Within r²SCAN, DyTl3 (Pm-3m, cubic) is found to have a volume per atom of 26.2 Å3/atom.
Tl2Ba2AgO6 (C2/m, monoclinic) was studied in r²SCAN, where its volume per atom equals 17.4 Å3/atom.
Within r²SCAN, Ti2Ta4Nb (P-1, triclinic) is found to have a volume per atom of 17.8 Å3/atom.
Within r²SCAN+U, CeMnIrO6 (P-31c) is found to have a volume per atom of 12.2 Å3/atom.